Calculated properties

the reaction H2O* + Cl* → HCl* + OH* on Mo(111) | harmonic transition-state theory on rev-vdW-DF2 (remark: this method missed its lab check on barriers; freeing the products takes more than this barrier; a lower minimum lies just before the saddle; only an estimate, as no saddle converged; a reactant or product has no intact minimum) | log10 of the site-normalized forward rate constant in s⁻¹ at unit coverages, 200 °C: -0.9 | log10 of the site-normalized forward rate constant in s⁻¹ at unit coverages, 300 °C: 1.7 | log10 of the site-normalized forward rate constant in s⁻¹ at unit coverages, 400 °C: 3.5
dissociation of adsorbed Ru(acac)3 into adsorbed Ru(CH3C(O)CHC(CH2)O)(acac)2 and adsorbed H on Ru(0001), acac: acetylacetonate | harmonic transition-state theory on RPBE//rev-vdW-DF2 (remark: an adsorbed state has a lower form, perhaps behind a barrier; the reactant is unbound in this method, so this means little) | 200 °C forward rate constant, log10(k/s⁻¹): 11.3 | 300 °C forward rate constant, log10(k/s⁻¹): 11.6 | 400 °C forward rate constant, log10(k/s⁻¹): 11.8